{"formula": "monoclinic TaInO₄", "case": "r²SCAN-relaxed geometry", "xc": "hybrid DFT (HSE06)", "calculated smallest direct gap [eV]": 5.51}
{"formula": "enargite-type Cu₃PS₄", "xc": "HSEsol", "calculated smallest direct gap [eV]": 2.53}
{"formula": "foordite Nb₂SnO₆", "xc": "HSE06+D3", "calculated smallest direct gap [eV]": 2.66}
{"formula": "HoPO₄", "sg": "I4₁/amd", "xc": "vdW-DF3-opt2", "remark": "4f levels left out", "calculated smallest direct gap [eV]": 6.00}
{"formula": "cubic Sc2O3", "sg": "Ia-3", "xc": "DFT-PBE", "calculated smallest direct gap [eV]": 3.87, "expt.": "band gap = 5.7 eV"}
{"formula": "SrHI₃O₉", "sg": "P2₁/c", "case": "r²SCAN-relaxed geometry", "xc": "HISS", "calculated smallest direct gap [eV]": 5.26}
{"formula": "KSb", "sg": "P2₁/c", "xc": "hybrid DFT (HSE06)", "calculated smallest direct gap [eV]": 1.21, "expt.": "band gap = 0.9 eV"}
{"formula": "wurtzite GaN", "sg": "P63mc", "xc": "hybrid DFT (HSE06)", "calculated smallest direct gap [eV]": 3.21, "expt.": "band gap = 3.4 eV (bulk)"}
{"formula": "ZrGeTe4", "sg": "Cmc21", "case": "on the r2SCAN+rVV10 structure", "xc": "HSE06 with spin-orbit coupling", "calculated smallest direct gap [eV]": 0.74}
{"formula": "CdSiP2", "sg": "I-42d", "case": "on the r2SCAN structure", "xc": "QSGW with the vertex", "calculated smallest direct gap [eV]": 2.24, "expt.": "smallest direct gap = 2.71 eV (300 K, reflectance spectra)"}
{"formula": "spinel Ga₂ZnO₄", "sg": "Fd3̄m", "case": "r²SCAN-relaxed geometry", "xc": "G0W0@r2SCAN", "calculated smallest direct gap [eV]": 5.23}
{"formula": "Li2ZrF6", "sg": "P-31m", "xc": "vdW-DF3-opt2", "calculated smallest direct gap [eV]": 6.87}